Calculated properties

| Compound | Space group | Case | Functional | Remark | Result | experiment |
|---|---|---|---|---|---|---|
| beta-Si3N4 | - | boron-for-silicon substitution (B_Si), 8.33% B | DFT-PBEsol | doubtful: the moment doesn't fit the electron count, so bands are partly filled on this k-mesh | net spin moment of the cell 0.778 μB; largest spin moment on one atom 0.138 μB | - |
| cadmium dolomite (CdMgC2O6) | - | calcium-for-magnesium substitution (Ca_Mg), 1 in 4 | SevenNet-0 (machine-learned potential) | - | substitution energy -0.85 eV | - |
| AlN | F-43m | - | AM05 | - | shear modulus (Hill average) 119.6 GPa; Young's modulus (Hill average) 299.5 GPa; elastic constant C11 287.5 GPa; elastic constant C12 158.0 GPa; elastic constant C44 180.2 GPa; Poisson's ratio (Hill average) 0.252 | AlN (P63mc): shear modulus 128 GPa (isotropic average), Young's modulus 300 GPa (technical ceramic, density 3.0 g/cm3), Poisson's ratio 0.25 (ceramic, 298 K) |
| Ru3Ga | P63/mmc | (0001) surface, 4.4 Å film | BLYP | - | work function 4.32 eV | - |
| Sn3Ge2SiN8 | Pm | sulfur-for-nitrogen substitution (S_N) (site 1 of 8), 6.25% S | PBE+D3 | doubtful: the cell isn't fully relaxed | net spin moment of the cell 0.001 μB; largest spin moment on one atom 0.000 μB | - |
| MoW2S3Se3 | Cm | - | HSE06@PBE | - | calculated band gap 1.28 eV | - |
| Zn2CdMgO4 | P3m1 | neutral magnesium-on-zinc antisite defect (Mg_Zn) (site 2 of 2), 32-atom cell, from the pure elements | MACE-MPA-0 (machine-learned potential) | - | defect formation energy -2.44 eV | - |
| GeSi15 | Cm | neutral vacancy on the silicon sublattice (V_Si) (site 12 of 15), 48-atom cell | HSE03 | doubtful | net spin moment of the cell 2 μB | - |
| Bi3Pt2Sb | R-3 | (0001) surface, 4.0 Å film | DFT-r2SCAN | - | work function 3.91 eV | - |
| GaZr2Sb | Amm2 | (010) surface, 7.7 Å film | DFT-PBEsol | - | density of states within about 0.2 eV of the Fermi level 0.934 states/eV per atom | - |
| Mg3ICl5 | P31m | - | r2SCAN+D3(BJ) | - | lattice constant a 6.403 Å; lattice constant c 6.274 Å; density 2.811 g/cm³; mean distance to the nearest neighbour 2.527 Å; mean spacing of the layers 6.274 Å | - |
| AlGaN2 | Cm | - | DFT-PBE | - | calculated smallest direct gap 2.979 eV | - |